First-principles data

Crystal; Symmetry; System; Theory; Remark; Result
Al2GaAs3; I-4m2; +2% biaxial strain in the (110) plane; LDA; -; "hole mass (harmonic mean over directions) 0.161 m_e; energy relative to the unstrained cell 6.063 meV/atom; mean in-plane stress, positive in tension 2.140 GPa"
YSc2InN4; R3m, no. 160; (0001) biaxial strain, ε = -3.6%; r2SCAN; -; hole mass (harmonic mean over directions) 0.418 m_e
Mg2TiSiO6; R3, no. 146; -3.6% [0001] uniaxial strain, lateral dimensions fixed; PBEsol; -; "hole mass (harmonic mean over directions) 1.248 m_e; energy relative to the unstrained cell 12.26 meV/atom; uniaxial stress, positive in tension -11.19 GPa"
W2MoO9; Cmmm, no. 65; (001) biaxial strain, ε = -1%; PBE; doubtful: the gap is so narrow that the bands may be inverted; hole mass (harmonic mean over directions) 1.910 m_e
La3Y3TaNbSe14; P1, no. 1; -; revTPSS; doubtful; hole mass (harmonic mean over directions) 0.475 m_e
AlAsO4; I-4, no. 82; (001) biaxial strain, ε = +1.6%; PBEsol; doubtful; hole mass (harmonic mean over directions) 8.890 m_e
Pb2ZrHfO6; I4mm, no. 107; -; LAK; -; hole mass (harmonic mean over directions) 0.644 m_e
Ba2ScTaO6; P4/mmm, no. 123; -; PBE; doubtful; hole mass (harmonic mean over directions) 1.667 m_e